According to PBE, a (100)-oriented Ti2Mo2CN surface (space group I-4m2) (6.4 Å thick layer) has a specific surface energy of 1.9 J/m^2.